{"compound": "Mo(110), with half a layer of O in threefold hollows (2×1)", "system": "band of the symmetric Mo-N stretch of NH bonded to two Mo and N (mixed with the skeletal bend at NH bonded to two Mo and N; one mode per cell) at the reacting site after the step N2H4 → NHNH2* + H* (N2H4 dissociates at a bond to H), 1.1 nm² cell", "method": "GGA-PBEsol", "remark": "not checked against measurements; the product may have lower forms", "infrared intensity per cell for polarization perpendicular to the surface [km/mol]": 0.4}
{"compound": "adsorbate-free Pt (111) facet", "system": "Si atom (bonded to 3 C and Cl) of intact adsorbed SiMe3Cl, 0.94 nm⁻² coverage", "method": "r2SCAN+rVV10", "remark": "at best metastable, as a reacted form is lower", "shortest Si–C bond length [Å]": 1.85, "longest Si–C bond [Å]": 1.86, "d(Si–Cl) [Å]": 2.14, "vertical offset Δz from the highest non-H atom of the pre-adsorption surface [Å]": 3.8}
{"compound": "H-terminated 4H-SiC(000-1) (one H per top C) with 9.2 H per nm² replaced by Br", "system": "reaction H(surface) + HBr(g) → Br(surface) + H2(g), A = 0.98 nm² per surface cell", "method": "rev-vdW-DF2//r2SCAN+rVV10", "remark": "r2SCAN+rVV10 missed its lab check on metals; a rebuilt layer, which a real surface needn't reach; on the hexagonally stacked one of this polytype's two terraces", "mean differential reaction energy over the range from zero to this coverage [eV]": 1.15, "mean ΔE_rxn from 6.1 nm⁻² up to this coverage [eV]": 2.03}
{"compound": "(0001)-oriented hexagonal La2O3 with a hydroxylated surface carrying 10.0 OH sites per nm²", "system": "surface O atom (bonded to H and 3 La, and to Hf of the adsorbate; donating an H bond to O; 0.1 Å below the adsorbate-free surface's top heavy atom) beside the adsorbed product of the step O-Hf(NMe2)3* + H2O → O-Hf(NMe2)2(OH)* + HNMe2 (earlier: Hf(NMe2)4 binds at O-H and loses NMe2 as HNMe2), 0.83 nm⁻² coverage", "method": "PBEsol ΔSCF on r2SCAN+rVV10 geometries", "remark": "its lab check passed, but had no case like this; one of several forms of this termination; the surface is metastable, as it has a lower form; the substrate's O line converged slowly; the product may have lower forms; a little less sure, as it converged slowly", "ΔE_B(O 1s) relative to the substrate line [eV]": 1.89}